Compound; Space group; Case; Functional; Remark; Result
CaIr2BP; I4mm, tetragonal; -; DFT (PBEsol); -; K_0 111 GPa
HfPt8; I4/mmm, tetragonal; -; GFN1-xTB (tight binding); without LO-TO splitting; top zone-centre optical mode 126 cm-1
Ta2CrMn3; R-3m, rhombohedral; -; RPA@PBEsol; doubtful: it includes the strain energy of another functional's geometry; E_form -0.19 eV per atom
Ba4Pd4Te3Se; Imm2, orthorhombic; -; DFT (r2SCAN); -; E_form -1.37 eV per atom
Nb2Zn; I4/mmm, tetragonal; -; hybrid DFT (HSE06); -; "near-Fermi-level density of states (DOS, window half-width ≈ 0.2 eV) 0.651 states/eV per atom; average v_F 3.726 10⁵ m/s"
TiIrCoAl; F-43m, cubic; -; DFT (r2SCAN); -; volume 13.4 Å³ per atom
AgAuS; P2_1/m, monoclinic; +2% biaxial strain in the (100) plane, other dimensions held; DFT-LDA; -; calculated E_g (direct) 0.307 eV
Cs4TlICl4; I4/m; -; r2SCAN+SOC; -; volume 43.5 Å³ per atom
IrB; Pnma, orthorhombic; -; DFT (PBEsol); -; "e-ph coupling constant 0.150; conduction-electron mean free path at 300 K 29.45 nm"
Li2BrClF8; P-4, tetragonal; -; r2SCAN+D3(BJ)-ATM; doubtful: it relaxed to a cell whose proportions differ from the given one's by over 8%; E_form -1.60 eV per atom
TaNbWAg3; Pm, monoclinic; -; DFT (PBEsol); -; volume 16.5 Å³ per atom
Ag2Te; P2_12_12_1, orthorhombic; -; DFT (r2SCAN); without LO-TO splitting; top zone-centre optical mode 160 cm-1
Mg2SSe; R-3m; +0.5% biaxial strain in the (0001) plane; DFT (PBEsol); -; volume 18.9 Å³ per atom
wurtzite ZnO; P63mc; +1% uniaxial strain along [1-100], other dimensions held; optB88-vdW; -; lowest ω_opt(Γ) (< 0 if imaginary) 98.57 cm-1
TiCr3; Immm, orthorhombic; -; hybrid DFT (HSE06); -; "near-Fermi-level density of states (DOS, window half-width ≈ 0.2 eV) 0.466 states/eV per atom; average v_F 4.883 10⁵ m/s"
Sc2CdGa3; P3m1; -; PET-OMat-S (machine-learned potential); without LO-TO splitting; top zone-centre optical mode 230 cm-1